Calculated properties

| compound | symmetry | system | method | result |
|---|---|---|---|---|
| hexagonal WC | P-6m2, no. 187 | (0001) in-plane biaxial strain of +3% | DFT-PBEsol | mean density of states in a window of roughly ±0.2 eV centred on EF 0.171 states/eV per atom; avg. Fermi velocity vF 5.073 10⁵ m/s; ħω_p (directional average) 3.376 eV; ab-plane unscreened plasma frequency 3.644 eV; free-carrier plasma energy in the c direction 2.765 eV; bulk resistivity × MFP, directional mean 23.10 10⁻¹⁶ Ω m² |
| rock-salt LaP | Fm-3m, no. 225 | uniaxial strain ∥ [001]: +1.5% | DFT-PBEsol | mean density of states in a window of roughly ±0.2 eV centred on EF 0.109 states/eV per atom; strain energy 3.031 meV per atom; tension-positive uniaxial stress 2.378 GPa |